DFT results

Crystal, Symmetry, Method, Remark, Result, expt.
Co2BaSb2O8, R-3, r2SCAN+U, -, largest local moment 2.62 Bohr magnetons; magnetic polarization J 0.00 T; energy by which FM order is favored over the best competing order -1 meV per magnetic atom, -
Mo3Ni2TlCsO12, P2_13, r2SCAN+U, the magnetic order is undecided, largest local moment 1.72 Bohr magnetons; magnetic polarization J 0.00 T; energy by which FM order is favored over the best competing order -2 meV per magnetic atom, -
CrPtCuO4, P4_122, r2SCAN+U, -, largest local moment 2.45 Bohr magnetons; magnetic polarization J 0.00 T; energy by which FM order is favored over the best competing order -6 meV per magnetic atom, -
MnNi4Ga3, R-3m, r²SCAN, -, largest local moment 3.70 Bohr magnetons; magnetic polarization J 0.56 T; unsigned degree of spin polarisation at EF 25 %; energy by which FM order is favored over the best competing order 12 meV per magnetic atom, -
D03 AlFe3, -, r²SCAN, -, largest local moment 2.64 Bohr magnetons; magnetic polarization J 1.79 T; unsigned degree of spin polarisation at EF 71 %; energy by which FM order is favored over the best competing order 121 meV per magnetic atom, "ordered moment 2.16 μB (DO3, for Fe, 298 K, Fe_II site (8 Fe neighbours), spin moment, neutron diffraction), saturation magnetisation 1.1 T (293 K)"
Fe7Ge, Im-3m, r²SCAN, -, largest local moment 2.78 Bohr magnetons; magnetic polarization J 2.21 T; unsigned degree of spin polarisation at EF 14 %; energy by which FM order is favored over the best competing order 232 meV per magnetic atom, -
Ba3VO5, I4/mcm, r2SCAN+U, the magnetic order is undecided, largest local moment 0.71 Bohr magnetons; magnetic polarization J 0.00 T; energy by which FM order is favored over the best competing order 0.0 meV per magnetic atom, -
NiPd3O4, Pmna, r2SCAN+U, -, largest local moment 1.59 Bohr magnetons; magnetic polarization J 0.00 T; energy by which FM order is favored over the best competing order -8 meV per magnetic atom, -